With r²SCAN, we obtain for Ag2InGaTe4 in I-4 a shear modulus of 16 GPa and a Young's modulus of 42 GPa.
With r²SCAN, we obtain for FeIrO4 in Cmmm a shear modulus of 92.2 GPa and a Young's modulus of 242 GPa.
Measurements on HfN (Fm-3m) find a shear modulus of 141 GPa (isotropic average) and a Young's modulus of 498 GPa (rock salt, orientation average from single-crystal elastic constants). With r²SCAN, we obtain for rocksalt hafnium nitride in Fm$\bar{3}$m, No. 225 a shear modulus of 166 GPa and a Young's modulus of 416 GPa.
Calculations on Ca2WMoO8 in I-4 with r²SCAN yield a shear modulus of 40 GPa and a Young's modulus of 103 GPa.
Calculations on orthorhombic Y$_{3}$GaO in Cmcm, No. 63 with r²SCAN yield a shear modulus of 57 GPa and a Young's modulus of 140 GPa.
With r²SCAN, we obtain for FeAl12 in Im-3 a shear modulus of 69 GPa and a Young's modulus of 164 GPa.
With r²SCAN, we obtain for orthorhombic Na$_{2}$Te$_{2}$O$_{7}$ in Imma, No. 74 a shear modulus of 81 GPa and a Young's modulus of 196 GPa.
With r²SCAN, we obtain for tetragonal LaCr$_{2}$Si$_{2}$C in P4/mmm, No. 123 a shear modulus of 101.7 GPa and a Young's modulus of 246 GPa.